Simulation summary

| formula | symmetry | case | theory | remark | result |
|---|---|---|---|---|---|
| Mg6AgAl(100) | I4/mmm, #139 | 8.9-Å-thick slab | HSE06 hybrid DFT | doubtful | near-Fermi-level density of states (DOS, window half-width ≈ 0.2 eV) 0.326 states/eV per atom |
| Rh2Co5RuNi4 | Cm, #8 | - | SOGGA | - | magnetic moment 1.07 μ_B/atom |